Formula & Symmetry & Case & Functional & Remark & Result \\
\hline
baddeleyite-type hafnia & - & Hf-site Nb adjacent to Hf-site Al, charge -1, spin 1/2, about C1 symmetry, nucleus: O with 2 Hf at 2.04 to 2.11 Å and 1 Nb at 2.06 Å, 2.06 Å from the atom with the most spin & r2SCAN on HSE06 geometries & in a test radical the isotropic part was over 25% off the all-electron value & ¹⁷O A$_{iso}$ -1.89 MHz; anisotropic ¹⁷O hyperfine coupling constant b (A∥ = a + 2b) -2.83 MHz \\
the reaction chd* → cyclo[CH2CHCHCHCHCH]* + H* on Ir(111) precovered with 5.8 CO per nm² & - & 1.03 nm² cell, chd: 1,3-cyclohexadiene & r2SCAN+rVV10//rev-vdW-DF2 & the same calculation in rev-vdW-DF2 missed its lab check on clean surfaces' barriers; the layer rearranges into a higher form than its reference, and a lower one may exist & barrier height from the adsorbed reactant to the transition state 0.56 eV; ΔE$_a$,app (covered − clean), with gas-phase reference states 0.80 eV \\
ordered AlSb$_{0.5}$As$_{0.5}$ & P$\bar{4}$m2, #115 & interstitial Mo, an ordered alloy & DD-RSH-CAM & a lower state may be missing; spin-orbit coupling matters here, and is left out; less sure for a partly filled d or f shell; this method missed its lab check & charge-state transition level (+1/0) referenced to the VBM 0.91 eV; charge-state transition level (+1/0) under the CBM 0.51 eV \\
adsorbed CH$_3$CHC on θ-CuAl$_2$(101) with mixed Al/Cu termination & - & - & rev-vdW-DF2 & - & total net Bader charge summed over the adsorbate atoms -1.39 e; change in work function due to adsorption of one adsorbate per 1.41 nm² -0.25 eV; highest unscaled harmonic adsorbate frequency ω$_{max}$ 3002 cm-1 \\